First-principles data

GGA-PBEsol run on Ra2NaO6Br (Fm-3m) finished: compression modulus = 85 GPa
r²SCAN run on Hf3ZrCN3 (Pm-3m) finished: compression modulus = 276 GPa
PET-OMat-S (machine-learned potential) run on GaNi2La (P63/mmc) finished: compression modulus = 81 GPa
GGA-PBEsol run on Sn6S2Se3Te (P2/m) finished: compression modulus = 56 GPa
GGA-PBEsol run on InLuCsF7 (Amm2) finished: compression modulus = 72 GPa
GGA-PBEsol run on Ge2SnTeS3 (Cm) finished: compression modulus = 33 GPa
GGA-PBEsol run on Ge3C (P-6m2) finished: compression modulus = 88 GPa
MACE-MPA-0 (machine-learned potential) run on Y4CNO2 (I4/mmm) finished: compression modulus = 147 GPa
GGA-PBEsol run on Zr2PtPdSi2 (Pmn21) finished: compression modulus = 188 GPa
PET-OMat-S (machine-learned potential) run on AlRhZrMg (F-43m) finished: compression modulus = 122 GPa
HSE run on Al6NbTi (P4/mmm) finished: compression modulus = 125 GPa
PET-OMat-S (machine-learned potential) run on Al3Co4La (R-3m) finished: compression modulus = 104 GPa
PET-MAD-S 1.6 (machine-learned potential) run on SnGe2Pb2 (Imm2) finished: compression modulus = 43 GPa
PET-OMat-S (machine-learned potential) run on Ti2VSiC4 (P3m1) finished: compression modulus = 175 GPa
MACE-MPA-0 (machine-learned potential) run on Nb2VZn (P4/mmm) finished: compression modulus = 143 GPa
PET-OMAD-S (machine-learned potential) run on CoPd2Al3 (P-3m1) finished: compression modulus = 164 GPa